Calculated properties

Boltzmann equation in PBEsol gives V2GaN [P63/mmc] (temperature: 300) a mean relative phonon linewidth at 300 K (BTE, PBEsol) of 0.70 % and a ratio of off-diagonal to total phonon thermal conductivity at 300 K in a PBEsol BTE calculation of 1.00 %.